Computed values

We ran transition-state theory on HSE06-D3(BJ)//r2SCAN+rVV10 on pyridine adsorbed on amorphous SiO2 with 4.1 OH per 100 Å² of surface (1.45 nm² of surface per supercell) (remark: not checked against measurements; one patch of a glass that a learned potential made; the slab has a lower form) and found that its Ea(molecular desorption, 250 °C) in the Arrhenius rate law is 1.19 eV, its log10[k_des,mol (s⁻¹)] at 150 °C is 2.5, its log10[k_des,mol (s⁻¹)] at 250 °C is 5.3, its log10[k_des,mol (s⁻¹)] at 350 °C is 7.1 and its log10[k_des,mol (s⁻¹)] at 450 °C is 8.4.